r2SCAN ΔSCF on r2SCAN+rVV10 geometries run on clean (010)-oriented NiSi surface (Pnma convention, b shorter than a and c), surface Ni atom (bonded to H and 4 Si, and to Ge of the adsorbate; 0.3 Å above the adsorbate-free surface's top heavy atom) beside intact adsorbed GeH4, surface coverage 0.89 nm⁻² (remark: its lab check passed, but had no case like this; the thin slab distorts; the surface is metastable, as it has a lower form; partly dissociated, with a bond stretched by over 18%; at best metastable, as a reacted form is lower) finished: XPS chemical shift of Ni 2p3/2 from the substrate component = -0.22 eV, Ni 2p3/2 initial-state shift vs. the substrate line = -0.26 eV, final-state relaxation term in BE(Ni 2p3/2) − BE(substrate Ni 2p3/2) = 0.04 eV